[transition-state theory on rev-vdW-DF2//r²SCAN+rVV10] clean (110) surface of molybdenum, bis(ethylbenzene)molybdenum adsorbed on a full inhibitor layer of acetylacetone (enol) (bound by Hacac → C5H7O2* + ½ H2; 3.3 per nm²), less one molecule per cell,, lateral cell area 1.54 nm², under 10 Pa of gas (remark: not checked against measurements; with estimated vibrations): log10 of the equilibrium fractional coverage by the intact molecule, ignoring reactions (250 °C) = -7.8
[transition-state theory on r²SCAN+rVV10] clean (110) surface of tungsten, reaction Hf(NO3)4 → HfN4O12* (with its ring open) at a full inhibitor layer of aniline (bound by aniline → C6H6N* + ½ H2; 2.0 per nm²), lateral cell area 1.48 nm², under 10 Pa of gas (remark: not checked against measurements; from a constrained structure, not a true saddle; with estimated vibrations): log10 of the reaction probability per collision (250 °C) = 0.0
[r2SCAN meta-GGA] amorphous In-Zn oxide (In:Zn = 1:1), In atom (bonded to 5 O; 3.16 Å from the defect) at interstitial H (charge +1; as a hydroxyl; nearest metals Zn at 2.4 Å, In at 2.5 Å, Zn at 2.6 Å, In at 2.7 Å and Zn at 2.7 Å) (remark: not checked against measurements; a learned potential made the glass; includes a lasting rearrangement of the glass; without the cell's charged background, about 0.2 eV higher per unit of positive charge; with the core hole its sign may differ): initial-state In 1s binding-energy shift (relative to its element's mean in the defect-free film) = -0.27 eV, initial-state In 1s binding-energy shift (relative to the same atom without the defect) = 0.08 eV
[r2SCAN meta-GGA] Ca/Si co-doped zinc-blende AlN (25% Ca and 25% Si, as fractions of cation sites), σ = 0, single SQS configuration, Al24Ca12Si12N48 (remark: not checked against measurements): energy relative to the wurtzite phase = 120.4 meV per formula unit
[transition-state theory on optB88-vdW//r²SCAN+rVV10] model SiOCH: methylated a-SiO2, 2.8 Si-CH3 nm⁻², 1.4 OH nm⁻², reaction O-H* + EtI → O-C2H5* + HI (EtI = iodoethane), lateral cell area 1.45 nm², under 10 Pa of gas (remark: r2SCAN+rVV10 missed its lab check on sticking probabilities; one patch of a glass that a learned potential made; the slab may have a lower form): Arrhenius activation energy of the reaction from the adsorbed state (250 °C) = 1.98 eV, log10 of the rate constant of the reaction from the adsorbed state in s⁻¹ (250 °C) = -6.1, log10 of the reverse rate constant in s⁻¹ (250 °C) = -1.5, log10 of the reaction probability per collision (250 °C) = -16.7
[ωB97M-V//ωB97X-D3(BJ)] the gas-phase dissociative ionization e⁻ + SiMe2Cl2 → SiMeCl2⁺ + CH3 + 2 e⁻ (remark: not checked against measurements): thermochemical threshold energy at 0 K = 11.19 eV
[DFT (PBEsol)] WSi2, step along [1-10] on the (110) surface, C11b structure, unreconstructed, one layer high, from the vicinal (1 1 -1) surface with terraces 7.8 Å wide, second lowest-energy edge termination in PBEsol at midway chemical potentials, whose least coordinated atom is Si with 5 neighbours, stoichiometric, mean over the Si atoms with 8 neighbours within 3.13 Å: outward displacement from the bulk site (normal to the vicinal surface) = -0.01 Å, mean change in its bond lengths from the bulk = -0.7 %
[r2SCAN meta-GGA] amorphous phase of In-Ga-Zn-O with 5:1:6 cation stoichiometry, O atom (bonded to 2 In and 2 Zn; 3.50 Å from the defect) at an O vacancy (charge +2; the missing O was bonded to 1 In and 3 Zn; nearest metals Zn at 1.8 Å, Zn at 2.4 Å, Zn at 2.5 Å, Zn at 2.9 Å and In at 3.2 Å) (remark: such values missed their lab check; a learned potential made the glass): quadrupole coupling C_Q of ¹⁷O = 3.30 MHz, field-gradient asymmetry η = 0.67
[r²SCAN+rVV10] N-doped Pca2₁ ZrO2 with N substituting on 3.12% of the anion sublattice and compensating O vacancies on 1.56% of O sites, (111)-oriented film, -2% biaxial strain, Zr32O61N2 supercell (remark: not checked against measurements): mean static permittivity (at fixed strain) = 24.5, static permittivity normal to the film (at fixed strain) = 25.8, mean optical permittivity = 5.14, static permittivity along the long axis a (at fixed strain) = 20.7, static permittivity along b (at fixed strain) = 24.6, static permittivity along the polar axis c (at fixed strain) = 28.3
[r²SCAN+rVV10] ZrCl4 adsorbed on bare Ge(100), with buckled dimers (p(2×2)), coverage 0.78 per nm², intact: net Bader charge on the adsorbate = -0.30 e, vacuum level shift on adsorption = 0.44 eV
[ωB97M-V/SMD//B3LYP-D4] solution-phase oxidation by HO2⁻ of the Si–Ge linkage in SiH(GeH3)2–GeH3 (a cluster mimicking SiGe, with water as solvent), multistep oxidation in 1 M etchant with 3 extra explicit solvent waters (remark: this method missed its lab check): electronic energy of the reactant complex relative to the separated reactants = -27.5 kJ/mol, electronic energy of the first transition state relative to the separated reactants (Si-O forms) = -24.6 kJ/mol, electronic energy of the intermediate relative to the separated reactants (adduct) = -39.4 kJ/mol, electronic energy of the second transition state relative to the separated reactants (Ge-O forms, Si-Ge breaks and O-O breaks) = 12.0 kJ/mol, electronic energy of the product complex relative to the separated reactants = -464.5 kJ/mol
[r²SCAN+rVV10] bare TiN(100) surface, reaction MoO2Cl2 → MoO2Cl* + Cl* at a full inhibitor layer of acetylacetone (enol) (bound by Hacac → C5H7O2* + ½ H2; 3.4 per nm²), less one molecule per cell,, cell footprint 1.78 nm² (remark: not checked against measurements; its electronic state is in doubt; the top may be a constrained point on the way into the layer): transition-state energy (relative to the separated reactants) = -1.09 eV, shift of the transition-state energy by the inhibitor (inhibited less uninhibited surface, each at its best site) = 2.86 eV
[LAK on r²SCAN geometries] InAs (F-43m) at 6.25% Ge occupancy of the In site (1.1×10²¹ Ge atoms per cm³), periodic dopant array, charge state q = 0, cell fixed to the undoped r2SCAN+rVV10 lattice, no SOC (remark: not checked against measurements; the sampled k-points may miss some valleys): Fermi level above the conduction band edge (undoped host with as many electrons in jellium) = 1.318 eV
[r²SCAN+rVV10] T-phase (P42/nmc) ZrO2 (101) film with 5 layers of metal ions and vacuum on both sides, indices referred to a 3.6 × 3.6 × 5.2 Å cell, 1 O adsorbed as peroxide per 45 Å² surface cell on each side (remark: not checked against measurements): mean bond length of peroxide O bound to 2 cations (at the surface) = 2.26 Å, mean Bader charge of peroxide O bound to 2 cations (at the surface) = -0.75 e
[r²SCAN+rVV10//rev-vdW-DF2] CH3CH2CH2CH2 adsorbed on the Si-terminated NbSi2(10-12) surface (remark: the same calculation in rev-vdW-DF2 missed its lab check): formation energy (against CH4(g) and H2(g)) = 1.84 eV
[PBE0-D3(BJ)//ωB97X-D3(BJ)] gas-phase dissociative electron attachment e⁻ + BMeEt → BEt + CH3⁻ (remark: not checked against measurements): thermochemical threshold energy at 0 K = 3.58 eV
[scalar-relativistic r²SCAN] an isolated pair of neutral O and F atoms, lowest electronic state found, spin-unrestricted: expectation value of S² (0.3 Å apart) = 3.75, expectation value of S² (0.35 Å apart) = 3.75, expectation value of S² (0.4 Å apart) = 3.75, expectation value of S² (0.45 Å apart) = 3.75, expectation value of S² (0.5 Å apart) = 3.75, expectation value of S² (0.6 Å apart) = 3.75
[r²SCAN-D4//ωB97X-D3(BJ)] intermediate in the gas-phase exchange of ligands between Ta(CH3)3Cl2 and BH3 to give TaH(CH3)3Cl and BH2Cl, singlet, with both the reactant and the product bonds (remark: not checked against measurements): enthalpy at 298 K relative to the separated reactants = -79.2 kJ/mol
[transition-state theory on HSE06-D3(BJ)//r²SCAN+rVV10] amorphous Si3N4, surface groups: 4.3 NH2/nm² + 4.3 NH/nm², RuO4 adsorbed on a full inhibitor layer of methanesulfonic acid (bound by MeSO3H + NH2* → CH3SO3* + NH3; 3.4 per nm²), cell footprint 1.16 nm² (remark: not checked against measurements; one patch of a glass that a learned potential made; the slab has a lower form; with estimated vibrations): Arrhenius activation energy of molecular desorption (250 °C) = 0.49 eV, log10 of the rate constant of molecular desorption in s⁻¹ (150 °C) = 9.5, log10 of the rate constant of molecular desorption in s⁻¹ (250 °C) = 10.7, log10 of the rate constant of molecular desorption in s⁻¹ (350 °C) = 11.4
[r²SCAN+rVV10] bare C54-TiSi2(001), etch step XeF2(g) → 2 F (each on 1 Ti) + Xe (on 1 Ti) (XeF2 breaking its Xe-F bond), simulation cell with a 1.57 nm² cross-section parallel to the surface (remark: not checked against measurements; no saddle was found; the surface is metastable, as it has a lower form): activation barrier (from the start of the path) = 0.00 eV
[PBE0-D3(BJ)//ωB97X-D3(BJ)] IrCl3⁺ formation from gas-phase IrFCl3 (e⁻ + IrFCl3 → IrCl3⁺ + F + 2e⁻) (remark: not checked against measurements; a ground state's spin is unsure): thermochemical threshold energy at 0 K = 12.55 eV
[r²SCAN+rVV10] V-doped polar orthorhombic (Pca2_1) HfO2 with V on 12.5% of the cation sites and compensating vacancies on 3.12% of the cation sites, unstressed, one Hf27V4O64 special quasi-random structure, single-domain, long axis labelled 1, positive 3 along the polarization relative to the fluorite parent phase (remark: not checked against measurements): piezoelectric constant e33 = -1.53 C/m², piezoelectric constant e31 = -2.10 C/m², piezoelectric constant e32 = -1.42 C/m², piezoelectric constant e15 = -0.41 C/m², piezoelectric constant e24 = 0.71 C/m²
[ωB97M-V//ωB97X-D3(BJ)] gaseous GeBrI, name: bromoiodogermylene: vertical ionization energy = 9.36 eV
[r2SCAN meta-GGA] Ru (ruthenium) (P6_3/mmc, No. 194), under uniaxial tension along [0001], all other stress components relaxed (remark: past the first instability in r2SCAN): transverse strain (perpendicular to the load and to [2-1-10], at 22.5% tensile strain) = -3.7 %